rhombohedral Sb in R-3m by r2SCAN+SOC => N(E) within ~0.4 eV of E$_{F}$ 0.161 states/eV per atom
Ga$_{2}$Hf$_{6}$Pd in P$\bar{6}$2m, No. 189 by r2SCAN+SOC => N(E) within ~0.4 eV of E$_{F}$ 0.805 states/eV per atom
MoNTi in P4/nmm, No. 129, Sb dopant on a Mo site (Sb$_\text{Mo}$), 1 in 8 by BEEF-vdW => N(E) within ~0.4 eV of E$_{F}$ 0.613 states/eV per atom
PuH3 in P63/mmc by LDA => N(E) within ~0.4 eV of E$_{F}$ 1.392 states/eV per atom, spin polarization ratio near the Fermi energy 95.60 %, highest spin moment of any atom 3.881 μ_B
Ba3ScNb2O9 in P-3m1 by AM05 => N(E) within ~0.4 eV of E$_{F}$ 0.206 states/eV per atom
Au$_{2}$Mg$_{3}$Zn$_{2}$ in Cmmm, No. 65, neutral H interstitial (H$_\text{i}$), 28-atom cell by HSE06 (remark: doubtful) => N(E) within ~0.4 eV of E$_{F}$ 0.219 states/eV per atom
Co$_{12}$Mo$_{2}$TiW in P$\bar{6}$m2, No. 187, Ta dopant on a Mo site (Ta$_\text{Mo}$), 1 in 6 by r2SCAN+rVV10+SOC => N(E) within ~0.4 eV of E$_{F}$ 0.835 states/eV per atom
Si5C in P-4m2, Ge substituting for C, 1 in 8 by HLE17 => N(E) within ~0.4 eV of E$_{F}$ 0.009 states/eV per atom
AgAu$_{3}$In$_{4}$Nb$_{4}$ in Imm2, No. 44 by PBEsol => N(E) within ~0.4 eV of E$_{F}$ 0.905 states/eV per atom, mixing enthalpy with respect to P63/mmc NbAuIn and P63/mmc NbAgIn -0.316 meV/atom
Al$_{3}$RhRu$_{3}$Ti in P4mm, No. 99 by PBEsol => N(E) within ~0.4 eV of E$_{F}$ 0.541 states/eV per atom
Co4AgSe8 in I-4m2 by LDA => N(E) within ~0.4 eV of E$_{F}$ 0.651 states/eV per atom
Al$_{4}$PdPt$_{3}$Sr$_{2}$ in P$\bar{4}$m2, No. 115 by r²SCAN => N(E) within ~0.4 eV of E$_{F}$ 0.461 states/eV per atom
Mo$_{4}$Nb$_{3}$ in R3m, No. 160, neutral Mo-on-Nb antisite defect (Mo$_\text{Nb}$) (site 3 of 3), 28-atom cell by r²SCAN => N(E) within ~0.4 eV of E$_{F}$ 0.531 states/eV per atom
Cd$_{3}$HgO$_{4}$ in Pmmm, No. 47 by rev-vdW-DF2 => N(E) within ~0.4 eV of E$_{F}$ 0.202 states/eV per atom
In$_{7}$Mg in Fm$\bar{3}$m, No. 225, neutral native Mg interstitial (Mg$_\text{i}$), 32-atom cell by LDA (remark: doubtful) => N(E) within ~0.4 eV of E$_{F}$ 0.473 states/eV per atom
AuGa2Se4 in P-42m, Ge substituting for Ga, 1 in 8 by PBEsol => N(E) within ~0.4 eV of E$_{F}$ 0.413 states/eV per atom